Simulation summary

r²SCAN gives the (100) surface of LaIrIn2 (Cmcm) (ending in LaIrIn2 over LaIrIn2) a work function φ of 3.8 eV.